Within GGA-PBEsol, cubic Cs₄SnPb₃Cl₁₂ (cesium tin lead chloride) in Im-3m (remark: doubtful: the cell and its end members may not have kept one structure) is found to have a ΔE_mix vs. Pm-3m CsPbCl₃ and Pm-3m CsSnCl₃ of 0.877 meV/atom.

Within GGA-PBEsol, the rhombohedral carbon(10-11) surface in R-3 (7.1 Å film, hydrogen-capped) is found to have an EA of 1.07 eV.

As measured, PtSi (Pnma) has a work function of 5.4 eV (300 K). Within GGA-PBEsol, the (001) surface of orthorhombic PtSi in Pnma (8.9 Å film) is found to have an electron work function of 4.85 eV.

The (110) facet of cubic ZrPtGe (zirconium platinum germanide) in F-43m (8.7 Å film) was studied in GGA-PBE (remark: doubtful: the gap is so narrow that the bands may be crossed or inverted), where its computed smallest valence-to-conduction band gap at the same k-point equals 0.135 eV.

orthorhombic NaLiC₂ (sodium lithium carbide) in Imm2 was studied in GGA-PBEsol, where its average electronic part of the relative permittivity equals 2.884 and its orientationally averaged refractive index in the long-wavelength limit equals 1.698.

Within GGA-PBE, a two-dimensional crystal of Nb₂W₂Te₃Se₅ (remark: doubtful) is found to have an electron work function of 5.14 eV.

Mg_Au in orthorhombic AuBeSb (gold beryllium antimonide) in Cmc2₁ (1 in 8) was studied in MACE-MPA-0 (machine-learned potential), where its energy of substitution equals -0.15 eV.

Within r2SCAN+D3(BJ), Clᵢ× in trigonal Mg₃ICl₅ in P31m (27-atom cell) is found to have a maximum host-atom displacement of 0.690 Å.